{"formula": "a-Al2O3 with an OH site density of 7.2 sites/nm²", "case": "reaction Mo(CO)6 → Mo(CO)5* + CO at a full inhibitor layer of acetic acid (bound by AcOH + OH* → C2H3O2* + H2O; 5.4 per nm²), 1.11 nm² cell", "xc": "r2SCAN+rVV10", "remark": "a surface atom is drawn up, over an unknown barrier; an unconfirmed saddle; one patch of a glass that a learned potential made; the reference layer relaxed to a lower form; the slab has a lower form", "Bader charge of the reacting O atom at the transition state [e]": -1.41, "Bader charge of the reacting Mo atom at the transition state [e]": 1.47, "Bader charge of the reacting C atom at the transition state [e]": 1.10}
{"formula": "amorphous SiO2 with 4.1 OH per nm²", "case": "reaction O-H* + Hf(NMe2)4 → O-Hf(NMe2)3* + HNMe2 (Hf(NMe2)4 = tetrakis(dimethylamido)hafnium) at a full inhibitor layer of bis(dimethylamino)dimethylsilane (bound by SiMe2(NMe2)2 + H* → SiC4H12N* + C2H7N; 2.1 per nm²), 1.45 nm² cell", "xc": "r2SCAN+rVV10", "remark": "one patch of a glass that a learned potential made; the slab has a lower form", "Bader charge of the reacting O atom at the transition state [e]": -1.55, "Bader charge of the reacting H atom at the transition state [e]": 0.59, "Bader charge of the reacting Hf atom at the transition state [e]": 2.40, "Bader charge of the reacting N atom at the transition state [e]": -1.27}
{"formula": "bare Mo(110)", "case": "reaction MoO2Cl2 → MoOCl2* + O* at a full inhibitor layer of aniline (bound by aniline → C6H6N* + ½ H2; 2.6 per nm²), 1.54 nm² cell", "xc": "r2SCAN+rVV10", "remark": "the inhibitors move aside, over an unknown barrier", "Bader charge of the reacting O atom at the transition state [e]": -1.17}
{"formula": "hydroxylated m-ZrO2(-111) with 4.5 bridging OH/nm²", "case": "reaction O-[C3H9Si]* + MoO2Cl2 → O-MoO2Cl* + [C3H9Si]Cl at a full inhibitor layer of (dimethylamino)trimethylsilane (bound by SiMe3(NMe2) + H* → SiC3H9* + C2H7N; 3.0 per nm²), less one molecule per cell,, 1.33 nm² cell", "xc": "r2SCAN+rVV10", "Bader charge of the reacting O atom at the transition state [e]": -1.17, "Bader charge of the reacting Si atom at the transition state [e]": 2.88, "Bader charge of the reacting Mo atom at the transition state [e]": 2.66, "Bader charge of the reacting Cl atom at the transition state [e]": -0.74}
{"formula": "fluorinated anatase TiO2(101), with 5.2 terminal F and 5.2 bridging F per nm²", "case": "etch step *TiF2 + HCl(g) → *TiF2-Cl + H (on 1 F) (HCl splitting its H-Cl bond), 1.16 nm² cell", "xc": "r2SCAN+rVV10", "remark": "charges from the smooth valence density", "Bader charge of the reacting O atom at the transition state [e]": -1.16, "Bader charge of the reacting Ti atom at the transition state [e]": 2.37, "Bader charge of the reacting Cl atom at the transition state [e]": -0.48, "Bader charge of the reacting H atom at the transition state [e]": 0.54}
{"formula": "amorphous HfO2 with 6.7 OH per nm²", "case": "reaction Hf(NEtMe)4 → HfC12H32N4(H)* (in which the surface's O-H bond parts, with what it took from the surface in brackets; Hf(NEtMe)4 = tetrakis(ethylmethylamido)hafnium) at a full inhibitor layer of acetylacetone (enol) (bound by Hacac + OH* → C5H7O2* + H2O; 3.3 per nm²), 1.19 nm² cell", "xc": "r2SCAN+rVV10", "remark": "one patch of a glass that a learned potential made", "Bader charge of the reacting O atom at the transition state [e]": -1.32, "Bader charge of the reacting H atom at the transition state [e]": 0.55, "Bader charge of the reacting Hf atom at the transition state [e]": 2.42, "Bader charge of the reacting N atom at the transition state [e]": -1.22}
{"formula": "bare (111) face of copper", "case": "reaction C2H5O* + H2 → EtOH + H* at a full inhibitor layer of ethanol (bound by EtOH → C2H5O* + ½ H2; 4.7 per nm²), 1.48 nm² cell", "xc": "r2SCAN+rVV10", "Bader charge of the reacting O atom at the transition state [e]": -1.13}
{"formula": "Cu2O(100) with a bridging OH density of 5.6 nm⁻², as a model of the native oxide on Cu", "case": "reaction Ru(tmm)(CO)3 → Ru(tmm)(CO)2* + CO (Ru(tmm)(CO)3 = tricarbonyl(trimethylenemethane)ruthenium), 1.43 nm² cell", "xc": "r2SCAN+rVV10", "remark": "the saddle may be that of another motion", "Bader charge of the reacting O atom at the transition state [e]": -1.18, "Bader charge of the reacting Ru atom at the transition state [e]": 0.78, "Bader charge of the reacting C atom at the transition state [e]": 1.00}
{"formula": "a-Ta2O5 with an OH site density of 4.7 sites/nm²", "case": "reaction O-H* + HfCl4 → O-HfCl3* + HCl at a full inhibitor layer of acetylacetone (enol) (bound by Hacac + OH* → C5H7O2* + H2O; 3.1 per nm²), 1.27 nm² cell", "xc": "r2SCAN+rVV10", "remark": "one patch of a glass that a learned potential made; the slab has a lower form", "Bader charge of the reacting O atom at the transition state [e]": -1.25, "Bader charge of the reacting H atom at the transition state [e]": 0.45, "Bader charge of the reacting Hf atom at the transition state [e]": 2.57, "Bader charge of the reacting Cl atom at the transition state [e]": -0.53}
{"formula": "bare Ru(0001)", "case": "reaction RuO4 → RuO3* + O* at a full inhibitor layer of methanesulfonic acid (bound by MeSO3H → CH3SO3* + ½ H2; 5.7 per nm²), 1.57 nm² cell", "xc": "r2SCAN+rVV10", "remark": "includes a rearrangement of the surface; the inhibitors move aside, over an unknown barrier", "Bader charge of the reacting O atom at the transition state [e]": -0.89}
{"formula": "amorphous-like RuO2 layer on Ru(0001) with 3.8 surface OH per nm² (modelling Ru's native oxide)", "case": "reaction RuO4 → RuO3* + O*, 1.57 nm² cell", "xc": "r2SCAN+rVV10", "remark": "one patch of a glass that a learned potential made", "Bader charge of the reacting O atom at the transition state [e]": -0.86}